DFT results

OsSrF$_6$ (space group #148), on the lattice of BaOsF6
functional: HSE06
theoretical band gap: 2.19 eV

SrLaRu2Ge2 (space group P4mm), +6.75% shear strain between [100] and [001]
functional: HISS
theoretical band gap: 0.00 eV

C$_{10}$H$_4$Cl$_4$N$_2$O$_2$ (space group #15), at 4.5 GPa
functional: rVV10
theoretical band gap: 2.22 eV

GaInAg$_2$SeTe$_3$ (space group #8), Cm order with 50% unlike pairs
functional: HSE06
theoretical band gap: 0.48 eV

Al$_6$Ag$_2$NiPt (space group #38)
functional: BEEF-vdW
theoretical band gap: 0.00 eV

TiMgO$_3$ (space group #99)
functional: GW (G0W0@PBE)
theoretical band gap: 4.56 eV
experimental value: TiMgO3 (geikielite, R-3): band gap = 3.7 eV

Nb$_{13}$CuO$_{33}$ (space group #12), +1.5% biaxial strain in the (100) plane
functional: WC
theoretical band gap: 0.78 eV

Sn$_3$Se$_2$Te (space group #164), started as P3m1
functional: r²SCAN+rVV10
theoretical band gap: 0.00 eV